Simulation summary

r2SCAN meta-GGA gives Y3Ni2Zn2Si4 (space group C2/m) a net magnetization of 0.0 μB/atom.
DFT (PBEsol) gives LiPd3 (space group Pm-3m) a net magnetization of 0.0 μB/atom.
r2SCAN meta-GGA predicts that ThCr2Si2-type CeNi2As2 (remark: the magnetic order is undecided) has a net magnetization of 0.0 μB/atom.
r2SCAN+rVV10 gives LiAuI4 (space group C2/c) a net magnetization of 0.0 μB/atom.
r2SCAN meta-GGA predicts that NbRu2Be (space group Fm-3m) has a net magnetization of 0.0 μB/atom.
r2SCAN meta-GGA predicts that AcSbS (space group P4/nmm) has a net magnetization of 0.0 μB/atom.
DFT (PBE) gives Sr4MnO5 (space group Pmmm) a net magnetization of 0.0 μB/atom.
r2SCAN meta-GGA predicts that alpha-OsP4 has a net magnetization of 0.0 μB/atom.